Formula; Symmetry; Functional; Volume [Å3/atom]
WCo₇; Fm3̄m; PET-OMat-S (machine-learned potential); 11